According to r²SCAN ΔSCF, F on O's site next to N on O's site in HfSiO4 (I41/amd) (charge 0, atom: Si with 1 N at 1.62 Å, 2 O at 1.62 Å and 1 F at 1.72 Å, 1.6 Å from the defect) (remark: such values missed their lab check; the frozen core may make Si's shifts 10 to 20% too large) has a Si 2p core-level shift relative to the perfect crystal of -0.14 eV, an initial-state term of ΔEB(Si 2p) (defective minus perfect crystal) of 0.00 eV and a final-state term of the Si 2p CLS (referenced to the defect-free bulk) of -0.14 eV.